Calculated properties

When interstitial Al in amorphous MgAl2O4 (electron chemical potential at midgap) is calculated with DD-PBE0 on r²SCAN geometries (remark: not checked against measurements; a learned potential made the glass), the most stable charge state is 3 e. When one extra Zn atom in phosphosilicate glass whose P:Si atomic ratio is 1:8 (electron chemical potential at midgap) is calculated with r2SCAN (remark: not checked against measurements; the glass is a bond-switching model; no lower charge was tried), the most stable charge state is 0.00 e. We ran r²SCAN+rVV10 on r²SCAN geometries on an extra aluminum atom in a low-density model of amorphous SiO2 (electron chemical potential at midgap) (remark: not checked against measurements; the glass is a bond-switching model; a higher charge may be more stable) and found that its most stable charge state is 1 e. When a-SiOC with 9% C and no H, with a single Al interstitial (electron chemical potential at midgap) is calculated with r²SCAN+rVV10 on r²SCAN geometries (remark: not checked against measurements; the glass is a bond-switching model), the most stable charge state is 1 e. We ran DD-PBE0 on r²SCAN geometries on interstitial K in amorphous MgSiO3 (electron chemical potential at midgap) (remark: not checked against measurements; a learned potential made the glass) and found that its most stable charge state is 1 e. We ran r2SCAN on interstitial Sr in amorphous InGaZnO4 (electron chemical potential at midgap) (remark: not checked against measurements; a learned potential made the glass) and found that its most stable charge state is 2 e. When an added aluminum atom in amorphous SiO2 with OH/Si = 1/6 (electron chemical potential at midgap) is calculated with PBEsol on r²SCAN geometries (remark: not checked against measurements; the glass is a bond-switching model), the most stable charge state is 1 e. When interstitial Cd in amorphous InGaZnO4 (electron chemical potential at midgap) is calculated with r2SCAN (remark: not checked against measurements; a learned potential made the glass), the most stable charge state is 2 e. We ran r2SCAN on interstitial Ga in amorphous SiO2 (electron chemical potential at midgap) (remark: not checked against measurements; a learned potential made the glass) and found that its most stable charge state is 1 e. When B_Si at the perfect screw dislocation in elemental silicon (space group Fd-3m) (Burgers vector 1/2⟨110⟩, line along ⟨110⟩, core structure: glide set, reconstructed with a double period, one defect per 15.4 Å of line) is calculated with HSE06 on r²SCAN geometries (remark: not checked against measurements), the most stable charge state (at the core, Fermi level at mid-gap) is -1 e and the most stable charge state (in the bulk, Fermi level at mid-gap) is -1 e. When an extra Cs atom in fluorosilicate glass (SiOF) with 7% F (Fermi level at mid-gap) is calculated with r2SCAN (remark: not checked against measurements; the glass is a bond-switching model), the most stable charge state is 1 e. When an extra Cu atom in amorphous CaMgSi2O6 (Fermi level at mid-gap) is calculated with r2SCAN (remark: not checked against measurements; a learned potential made the glass), the most stable charge state is 1 e.